When SrYAlSe4 (P21/m) is calculated with r2SCAN+rVV10 shifted to the HSE06 gap, the long-wavelength refractive index is 2.43, the ion-clamped dielectric constant is 5.89, the n at 589 nm is 2.58, the long-wavelength refractive-index anisotropy is 0.053, the birefringence (λ = 589 nm) is 0.044 and the optical absorption edge at 1 μm⁻¹ (direct transitions only) is 3.13 eV.

When GaPt₂La (P6₃/mmc, No. 194) is calculated with r²SCAN, the dip position in the reflection spectrum is 490 nm and the reflectance at the dip minimum is 41 %.